With DD-r2SCAN, we obtain for Pd substituting for Si in alpha-quartz SiO2 (total spin moment of 2 μB in the 0 charge state and 1 μB in the -1 charge state, with a metastable structure in the 0 charge state) (remark: a lower state was found) a total mass-weighted distortion ΔQ (0/-1) of 3.69 amu^½ Å and a maximum displacement of any atom between the q = 0 and q = -1 geometries of 0.30 Å. With hybrid DFT (HSE06), we obtain for Se substituting for O in α-Al2O3 (space group R-3c) (total spin moment of 1 μB in the +3 charge state and 0 μB in the +2 charge state, with a metastable structure in the +3 charge state) (remark: one charge is never the lowest (negative U)) a total mass-weighted distortion ΔQ (+3/+2) of 2.43 amu^½ Å and a maximum displacement of any atom between the q = +3 and q = +2 geometries of 0.19 Å. Calculations on Sc substituting for Hf in m-HfO2 (net magnetization 2 μB (q = +1), 1 μB (q = 0)) with HISS (remark: the same atoms are lower as another defect) yield a total mass-weighted distortion ΔQ (+1/0) of 3.17 amu^½ Å and a maximum displacement of any atom between the q = +1 and q = 0 geometries of 0.17 Å. Calculations on Ge substituting for Zr in m-ZrO2 (net magnetization 1 μB (q = -1), 0 μB (q = -2)) with hybrid DFT (HSE06) (remark: one charge is never the lowest (negative U)) yield a total mass-weighted distortion ΔQ (-1/-2) of 1.86 amu^½ Å and a maximum displacement of any atom between the q = -1 and q = -2 geometries of 0.15 Å.